First-principles data

Ba₂Ca₂Sr₅ (space group C2/m) was studied in r2SCAN meta-GGA, where its mean Bader effective charge QB of Ba equals 0.46 e, its mean Bader effective charge QB of Sr equals 0.03 e and its mean Bader effective charge QB of Ca equals -0.53 e. Au₁₄CrMg (space group P4/mmm) was studied in r2SCAN meta-GGA, where its mean Bader effective charge QB of Mg equals 1.66 e, its mean Bader effective charge QB of Cr equals 1.03 e and its mean Bader effective charge QB of Au equals -0.19 e.